First-principles data

According to DD-r²SCAN, the Ga-Al pair (Ga_Ge–Al_Ge) in rutile germanium dioxide (global-minimum configuration found for each charge state) (remark: the supercell may bias an open shell's anisotropy; not checked against measurements) has a change in formation energy per unit tensile biaxial strain in the (001) plane for charge state -1 with the Fermi level at the valence band maximum of -69 meV/% and a strain derivative of the defect formation energy under uniaxial tension along [100], charge state -1, Fermi level at the VBM of -18 meV/%.
At the DD-r²SCAN level, the Nb-In pair (Nb_Sn–In_Sn) in rutile tin dioxide (global-minimum configuration found for each charge state) (remark: the supercell may bias an open shell's anisotropy; not checked against measurements) shows a change in formation energy per unit tensile biaxial strain in the (001) plane for charge state +1 with the Fermi level at the valence band maximum of -61 meV/% and a strain derivative of the defect formation energy under uniaxial tension along [100], charge state +1, Fermi level at the VBM of -12 meV/%.